Calculations on Ra3Sn2Te6 (R-3c) with HSE06 hybrid DFT yield a volume of 45.0 Å³ per atom.